Simulation summary

According to r2SCAN on HSE06 geometries, a substitutional Cd dopant in cubic C [Fd-3m, No. 227] (charge 0, spin 1, about C3v symmetry, nucleus: C with 3 C at 1.48 to 1.50 Å and 1 Cd at 1.92 Å, with the most spin, mean of 3 alike) (remark: in a test radical the isotropic part was over 25% off the all-electron value) has an isotropic ¹³C hyperfine coupling a of 37.9 MHz and an axial ¹³C hyperfine coupling b (A∥ = a + 2b) of 24.6 MHz.
At the r2SCAN on HSE06 geometries level, Be on Si's site next to P on C's site in 4H-SiC [P63mc] (4H polytype, charge 0, spin 1/2, on the hexagonal site of Si and the quasi-cubic site of C, about C1 symmetry, nucleus: C with 1 Be at 1.85 Å and 3 Si at 1.86 to 1.88 Å, 2.91 Å from the atom with the most spin) (remark: in a test radical the isotropic part was over 25% off the all-electron value) shows an isotropic ¹³C hyperfine coupling a of 39.8 MHz and an axial ¹³C hyperfine coupling b (A∥ = a + 2b) of 16.7 MHz.